First-principles data

* SnO₂(110) (rutile, fluorinated, F coverage 9.3 nm⁻²), reaction Sn* + 4 F* + NH3(g) → Sn vacancy + SnF3(NH2)(g) + HF(g) at a top Sn atom (originally bonded to 5 O and 1 F), 1.29 nm² supercell: HSE06-D3(BJ)//r²SCAN+rVV10 (remark: r2SCAN+rVV10 missed its lab check on which materials etch; sensitive to the slab's thickness) overall reaction energy per atom removed 5.97 eV